Relaxed structures from a DFT study of interstitial Ga near the interface of amorphous HfO2 on amorphous In3GaZn2O8

They can include metastable forms and reference structures, such as a clean host or a free molecule. Learned potentials proposed many of the starting structures, and made any amorphous part.

A periodic cell (Ga21Hf80In60O320Zn40, charge +2, net moment 1 μB), relaxed in HSE06:
521
Lattice="11 11 0 -11 11 0 0 0 26.6804" pbc="T T T"
O 4.345 5.812 0.329
In 1.714 9.27 0.292
O 4.338 16.771 0.319
In 1.727 20.251 0.271
O -5.928 11.017 0.504
O 5.056 11.057 0.556
Ga 0.829 4.09 0.746
O -7.513 8.29 0.704
O 3.476 8.308 0.724
Ga 0.816 15.097 0.778
O -0.495 5.406 0.915
O -0.512 16.403 0.901
In -1.359 1.841 0.954
In -1.376 12.833 0.976
O 0.4 7.803 1.126
Zn -5.914 12.875 1.102
Zn 5.07 12.919 1.141
O 0.423 18.782 1.11
O -3.968 5.31 1.425
Zn -4.103 7.391 1.422
Zn 6.902 7.413 1.43
O -3.967 16.321 1.421
O -3.579 9.696 1.476
O 7.432 9.696 1.473
O -2.152 7.365 1.56
O -2.142 18.376 1.552
In -1.397 9.404 1.801
In -1.392 20.416 1.796
O 0.604 2.599 1.899
O 0.69 10.229 1.915
In -9.1 11.952 1.923
O 0.591 13.607 1.925
O 0.694 21.221 1.886
O 1.942 5.081 1.953
In -6.145 9.524 1.956
In 4.844 9.539 1.976
In 1.886 11.961 1.981
O 1.932 16.084 1.982
In 3.659 6.54 2.118
In 3.661 17.53 2.099
Zn 7.216 11.423 2.338
In -2.102 5.278 2.351
Ga 0.73 6.469 2.402
Zn -3.785 11.406 2.372
O -7.434 13.156 2.42
Zn -5.056 15.135 2.437
In -2.103 16.287 2.351
Ga 0.74 17.484 2.42
O -1.769 11.417 2.49
O 9.237 11.428 2.481
O 3.556 13.167 2.455
O -4.55 13.286 2.513
O 6.455 13.301 2.527
Zn 5.961 15.151 2.484
O -1.819 3.218 2.761
O -5.624 7.631 2.751
O 5.378 7.642 2.757
O -1.833 14.223 2.77
O -7.892 10.418 2.901
O 3.103 10.418 2.935
Zn 3.027 3.824 3.255
O 2.113 7.371 3.265
Zn 3.022 14.835 3.287
O 2.129 18.387 3.262
O 4.608 5.044 3.431
O 4.602 16.051 3.447
O -5.253 10.7 3.564
O 5.758 10.715 3.562
O -0.515 5.987 3.653
In 1.515 9.258 3.704
O -0.513 16.993 3.653
In 1.524 20.274 3.694
Zn -6.805 11.852 3.843
O -0.763 9.101 3.887
Zn 4.202 11.855 3.864
O -0.751 20.105 3.88
In 0.005 3.346 3.999
Zn -3.23 13.46 3.976
Zn 7.789 13.454 3.98
In -0.002 14.351 4.01
O -3.118 5.622 4.234
O -3.108 16.63 4.24
O 0.653 1.274 4.301
O 0.654 12.275 4.305
In -1.074 11.118 4.53
In 9.926 11.121 4.524
O 1.849 3.995 4.738
In -5.257 6.587 4.667
In 5.755 6.583 4.662
In -1.785 7.389 4.671
In -1.781 18.398 4.673
O 1.838 14.996 4.764
O -3.743 8.095 4.865
O 7.262 8.102 4.86
O -3.013 11.676 4.932
O 7.992 11.678 4.936
In -4.392 9.929 5.335
In 6.61 9.934 5.331
O -7.555 12.303 5.504
O 3.446 12.31 5.521
O -1.215 3.657 5.625
O -1.212 14.664 5.639
O 3.813 6.898 5.665
O -9.174 9.301 5.743
O 1.825 9.294 5.749
O -3.944 14.096 5.684
O 7.052 14.094 5.683
O 3.806 17.897 5.676
Ga -2.925 4.653 5.85
Ga -2.92 15.657 5.855
In 2.592 5.248 6.213
In 2.585 16.253 6.233
O -4.695 5.512 6.347
O -6.281 9.692 6.329
O 4.718 9.697 6.327
In -9.493 12.086 6.25
In 1.508 12.095 6.26
O -4.69 16.515 6.347
Ga -7.674 8.458 6.514
Ga 3.33 8.455 6.512
O -0.371 11.007 6.528
O 10.627 11 6.525
O -1.121 7.902 6.552
O -1.117 18.895 6.557
Ga -6.765 11.391 6.906
Ga 4.235 11.39 6.922
In -3.391 12.418 6.941
In 7.605 12.419 6.944
Zn -5.504 14.585 6.869
Zn 5.493 14.585 6.872
Zn 0.295 9.143 6.977
Zn 0.296 20.142 6.975
O -3.573 10.354 7.206
O 7.428 10.354 7.203
O -2.194 5.283 7.447
O -5.449 12.554 7.387
O 5.549 12.558 7.397
O 3.826 4.249 7.487
O 1.004 5.479 7.469
O 3.822 15.247 7.497
O -2.197 16.282 7.459
O 1 16.483 7.492
In -0.44 3.94 7.65
In -0.442 14.941 7.666
O 0.828 2.215 7.909
Ga -1.861 7.013 7.938
O -8.282 11.257 7.911
O 2.716 11.262 7.923
O 0.829 13.219 7.923
Ga -1.864 18.013 7.944
O -1.938 2.284 8.065
O -1.94 13.284 8.071
Zn -4.654 6.037 8.166
O 2.801 8.083 8.241
Zn -4.656 17.036 8.167
O 2.798 19.081 8.244
In -0.72 11.548 8.565
In 10.278 11.546 8.559
O -3.473 7.527 8.737
O 7.523 7.532 8.738
O -4.677 15.062 8.805
O 6.322 15.065 8.806
O 0.459 9.738 8.863
O 0.458 20.733 8.863
Zn 1.463 6.687 8.961
Zn 1.457 17.688 8.982
In -3.977 9.632 9.083
In 7.02 9.642 9.082
O -0.597 6.988 9.284
Zn -8.877 12.888 9.331
O -0.612 17.992 9.301
Zn -5.583 12.292 9.394
Zn 5.414 12.3 9.408
Zn 2.125 12.893 9.352
In 4.296 4.431 9.537
In -8.402 9.751 9.52
In 2.598 9.751 9.527
In 4.295 15.439 9.541
O -5.989 10.36 9.58
O 5.012 10.366 9.575
In -2.993 3.33 9.739
O -1.978 10.01 9.737
O 9.021 10.009 9.736
O -3.723 12.229 9.737
O 7.28 12.229 9.726
In -2.998 14.327 9.748
O -0.979 4.203 9.777
O -5.748 6.399 9.822
O 5.254 6.395 9.826
O -0.985 15.204 9.794
O -7.029 13.414 9.862
O 3.976 13.428 9.887
O 2.648 5.623 10.23
Ga -0.509 8.766 10.251
O 2.649 16.621 10.253
Ga -0.519 19.769 10.252
O -0.592 1.159 10.511
O -0.593 12.161 10.516
O 1.322 8.012 10.703
O -8.701 11.408 10.731
O 2.309 11.411 10.748
O 1.321 19.002 10.705
Ga -1.215 5.867 10.764
Ga -1.223 16.866 10.783
In -4.01 7.019 10.972
In 6.991 7.03 10.962
In 3.758 7.151 11.121
In 3.757 18.158 11.118
O 1.643 2.92 11.174
O -3.006 5.233 11.162
O -4.355 9.041 11.164
O 6.652 9.055 11.167
In 8.503 11.55 11.249
O 1.638 13.925 11.186
O -3.016 16.231 11.174
O -1.851 7.62 11.315
In -2.492 11.542 11.251
O -1.865 18.62 11.337
In -0.398 2.991 11.55
O 3.573 9.115 11.535
Ga -5.84 10.095 11.531
Ga 5.159 10.097 11.531
O -7.435 9.119 11.551
In -0.4 13.992 11.564
O -2.49 2.673 11.759
Zn -10.269 11.334 11.819
Zn 0.737 11.342 11.826
O -2.493 13.665 11.77
In -7.454 12.873 11.889
In 3.554 12.881 11.916
In 2.038 4.74 12.079
O -0.131 5.186 12.146
O -0.22 9.65 12.077
O -6.936 15.026 12.052
O 4.034 15.025 12.111
In 2.023 15.741 12.103
O -0.225 20.642 12.075
O 5.423 11.849 12.233
O -5.584 11.855 12.239
O -0.14 16.198 12.17
O -5.615 6.714 12.537
O 5.42 6.726 12.54
In 1.314 8.291 12.775
In 1.285 19.27 12.774
Zn -2.968 4.168 12.894
Zn -2.955 15.166 12.898
O -2.941 10.674 13.046
O 8.067 10.693 13.048
O -0.188 1.472 13.145
O 2.59 6.548 13.139
In -1.891 8.752 13.068
O -0.168 12.483 13.149
In -1.911 19.768 13.079
Ga 4.987 5.058 13.214
O 2.566 17.549 13.18
Ga 4.964 16.061 13.263
O -8.373 11.96 13.546
O 2.644 11.987 13.581
O -5.792 9.822 13.668
O 5.198 9.826 13.683
O -0.311 7.442 13.836
O -4.609 15.053 13.815
O 6.389 15.08 13.812
O 1.245 3.876 13.918
O -0.336 18.454 13.86
Zn -5.144 8.01 13.964
Zn 5.842 8.015 13.995
O 1.224 14.901 13.955
O -3.282 7.733 14.111
O 7.712 7.805 14.197
Hf -4.649 11.392 14.194
Hf 6.348 11.389 14.202
Hf -0.038 5.525 14.314
Zn -7.645 10.295 14.268
Zn 3.365 10.327 14.332
O -1.802 4.534 14.408
O -1.817 15.558 14.42
Hf -0.04 16.549 14.359
Hf 1.185 1.982 14.632
O 2.237 8.741 14.62
O 2.199 19.723 14.636
Zn -1.217 11.692 14.668
Zn 9.768 11.71 14.687
Hf 1.199 12.996 14.663
O 4.311 5.249 14.93
O 4.305 16.271 15.001
O 5.227 12.912 15.126
O -5.808 12.903 15.175
Hf 3.111 6.941 15.326
Hf 3.11 17.958 15.325
O -10.531 10.912 15.375
O 0.48 10.923 15.378
O -2.941 11.515 15.383
O 8.054 11.478 15.405
Zn -2.723 6.715 15.577
Zn -2.732 17.693 15.586
O -0.522 2.425 15.677
O -6.128 7.938 15.663
O 4.865 7.953 15.707
O -0.547 13.406 15.66
Hf -5.213 14.875 15.742
O 1.467 5.833 15.766
Hf 5.816 14.901 15.779
O 1.463 16.881 15.821
O -1 5.945 16.208
O -7.871 10.599 16.248
O -5.132 10.721 16.169
O 5.845 10.729 16.195
O -8.531 13.234 16.213
O 2.462 13.349 16.231
O 3.116 10.688 16.311
O -1.02 16.928 16.252
Hf -1.723 3.841 16.43
O -4.061 5.457 16.398
O 7.492 13.83 16.416
O -3.539 13.85 16.415
Hf -1.714 14.815 16.412
O -4.131 16.468 16.408
Hf -9.665 9.697 16.657
Hf 1.356 9.738 16.692
Hf -6.702 12.062 16.841
Hf 4.316 12.214 16.844
O -3.365 7.933 17.082
O 2.292 7.812 17.17
O 7.571 7.861 17.178
Hf -5.199 8.896 17.175
Hf 5.759 8.952 17.213
Hf -3.223 11.941 17.309
Hf 7.782 11.947 17.322
O 4.644 14.411 17.349
O 2.448 18.802 17.259
O -0.287 8.296 17.379
O -6.551 14.624 17.37
O -0.244 19.288 17.379
Hf 0.581 6.45 17.533
O 0.21 4.15 17.604
O 0.129 15.118 17.598
Hf 0.631 17.415 17.638
O -1.553 10.712 17.69
O 9.452 10.708 17.677
Hf 2.047 3.257 17.828
Hf 2.018 14.331 17.892
Ga 4.217 5.615 18.051
O -1.719 2.115 18.226
O -2.308 4.697 18.203
O -1.749 13.114 18.226
O -2.373 15.655 18.197
O -5.067 12.318 18.287
O 5.929 12.283 18.321
Hf -3.776 17.005 18.346
Hf -3.893 6.021 18.355
O -5.699 7.396 18.44
O 5.111 7.376 18.441
Hf -1.99 8.838 18.378
O -9.707 10.671 18.447
Hf -1.976 19.844 18.372
O -6.52 9.922 18.492
O -3.806 10.036 18.519
O 7.199 10.031 18.534
O 1.268 10.697 18.499
O 4.5 9.925 18.572
O -7.601 12.846 18.638
O 2.4 5.163 18.692
O 3.352 12.913 18.685
O 2.17 16.187 18.715
O 0.946 2.132 19.096
O 0.896 13.183 19.147
O -5.292 15.939 19.113
Hf -0.493 0.59 19.212
Hf -0.527 11.6 19.234
O 6.023 15.803 19.346
Hf -0.897 3.714 19.425
Hf -7.394 8.154 19.381
Hf 5.228 14.016 19.445
Hf -0.936 14.705 19.45
O -0.216 5.931 19.472
O -2.633 7.194 19.51
Hf -5.788 13.942 19.489
O -0.314 16.896 19.501
O -2.633 18.219 19.54
Hf 3.627 8.336 19.622
O 1.505 18.745 19.762
O 1.595 7.833 19.867
O -0.988 9.522 20.023
Hf -5.112 10.655 20.024
Hf 5.911 10.798 20.05
O -0.976 20.522 19.995
Hf -8.49 11.679 20.078
Hf 2.461 11.782 20.137
O 6.819 13.403 20.499
O -4.144 13.642 20.458
O 3.674 6.54 20.625
Hf 1.535 16.806 20.639
O 3.628 17.577 20.64
O -1.12 1.983 20.685
O -2.242 4.518 20.722
Hf 1.564 5.845 20.652
O -8.266 9.737 20.734
O -6.428 12.09 20.697
O 4.489 12.087 20.747
O -1.2 12.999 20.699
O -2.343 15.579 20.664
O -5.93 9.024 20.89
O 2.706 9.857 20.862
O 0.554 4.03 20.997
O 5.044 9.101 20.981
O -10.342 11.21 20.984
O 0.592 11.257 21.029
O 4.303 14.721 21.146
O 0.427 15.045 21.075
Hf -1.674 6.368 21.154
O -6.686 14.728 21.156
Hf -1.67 17.365 21.171
Hf 0.717 20.102 21.199
Hf 0.69 9.157 21.252
O -3.686 10.666 21.374
O 7.328 10.651 21.388
O -8.663 12.937 21.695
O 2.264 13.001 21.762
O 0.128 7.008 21.886
O 0.129 18.011 21.889
Hf 7.488 14.498 21.967
Hf -3.462 14.567 22.041
Hf 0.359 2.177 22.069
O -2.932 7.636 22.096
Hf 0.257 13.189 22.13
O -2.922 18.625 22.128
Hf 4.41 16.526 22.223
Hf 4.392 5.537 22.289
O -4.57 5.227 22.376
O -4.59 16.262 22.38
O 2.267 5.692 22.539
O 2.272 16.667 22.529
Hf -7.086 9.153 22.606
Hf 3.884 9.233 22.717
Hf 8.226 9.549 22.678
Hf -2.788 9.55 22.666
Hf -6.823 13.174 22.666
Hf 4.14 13.21 22.68
O -0.77 9.418 22.822
O 1.977 19.594 22.821
O -0.759 20.427 22.793
O 1.963 8.614 22.872
O -2.118 5.397 23.063
O -6.778 11.058 23.096
O -2.157 16.326 23.053
O 4.195 11.129 23.178
O -4.77 13.39 23.215
O 6.193 13.391 23.244
O -2.117 2.651 23.26
O -6.186 7.388 23.255
O 4.768 7.425 23.29
O -2.037 13.628 23.27
O 4.049 15.097 23.633
O 0.608 0.709 23.704
O 4.048 4.066 23.651
O 0.587 11.713 23.747
O 0.428 3.278 23.797
Hf -3.721 6.607 23.799
Hf -3.721 17.615 23.822
Hf 1.368 17.893 23.828
Hf 1.344 6.905 23.853
O 0.447 14.294 23.853
O -2.371 10.936 24.234
O 8.632 10.939 24.239
O -3.721 8.674 24.254
O 7.287 8.671 24.268
Hf -1.285 4.242 24.547
O -7.781 12.838 24.546
O 3.218 12.913 24.614
Hf -1.263 15.244 24.583
Hf -0.491 10.273 24.722
Hf -3.44 12.71 24.66
Hf 7.541 12.731 24.665
Hf -0.471 21.277 24.69
O -7.22 9.216 24.828
O -0.056 5.931 24.919
O 3.772 9.274 24.889
O -4.857 11.232 24.921
O -0.06 16.947 24.897
O -5.223 5.829 25
O 5.757 5.839 24.996
O 2.818 6.341 25.047
O 6.148 11.224 24.952
O 2.822 17.326 25.04
Hf 1.175 1.93 25.25
O 0.607 19.537 25.238
O 0.593 8.531 25.26
Hf -6.864 11.132 25.257
Hf 4.142 11.202 25.322
Hf 1.165 12.929 25.293
O -2.989 14.542 25.43
O -2.963 3.534 25.474
O -2.567 6.263 25.465
O -2.558 17.255 25.461
Hf 3.85 4.373 25.625
Hf -6.493 7.399 25.594
Hf 4.497 7.434 25.616
Hf 3.834 15.333 25.607
Hf -3.716 9.926 26.091
Hf 7.311 9.93 26.087
O -0.132 0.599 26.182
O -0.402 3.144 26.193
O -1.713 9.175 26.219
O -0.149 11.584 26.22
O -0.43 14.13 26.221
O -1.688 20.177 26.21
O 2.163 3.536 26.268
Zn -4.258 4.687 26.309
O 2.138 14.551 26.3
Zn -4.247 15.7 26.306
Hf -0.976 7.131 26.374
O -5.743 14.22 26.425
O 5.262 14.183 26.39
Hf -0.959 18.141 26.368
O -8.605 11.306 26.496
O 2.378 11.333 26.531
O -4.942 8.315 26.555
O 6.061 8.328 26.556
O -3.037 11.993 26.602
O 7.977 11.988 26.611
